DFT results

* sodium thallium bromide Na3Tl2Br5 [C2/m], neutral vacant Br site (VBr) (4-fold site), 30-atom host supercell: r²SCAN+rVV10 calculated widest band gap in the vicinity of the Fermi level 2.611 eV, calculated E_LUMO − E_HOMO 0.552 eV
* BaHfS3 [R-3c], (10-10) surface, 6.1 Å film: DFT-HSE06 calculated bandgap energy 2.8 eV
* rubidium cadmium oxide Rb2CdO2 [Pbcn], (001) face, 12.6 Å slab: DFT-HSE06 VBM depth below vacuum 3.7 eV
* ordered InP0.5As0.5(010) surface [Pmn21], 17.0 Å slab: HISS calculated bandgap energy 1.6 eV
* yttrium manganese iron silicide Y2Mn3FeSi4 [P-4m2], Co replacing Fe (CoFe), substituted fraction x = 1/4: N12 (remark: doubtful: it includes the strain energy of another functional's geometry) substitution energy -0.4 eV
* rhombohedral aluminum carbide [R-3m], Ge replacing C (GeC) (5-fold site), substituted fraction x = 1/27: OFR2 (remark: doubtful: it includes the strain energy of another functional's geometry) substitution energy 4.1 eV
* intermetallic FeRhNi2 [I4/mmm], neutral Ni-on-Fe antisite (NiFe), 36-atom host supercell: DFT-r2SCAN average outward relaxation of the first-neighbor shell around the defect -0.010 Å, largest displacement of a host atom 0.014 Å
* β-Ti3Au [Pm-3n], Ta replacing Ti (TaTi), substituted fraction x = 1/24: HISS DOS near EF (about ±0.4 eV) 0.575 states/eV per atom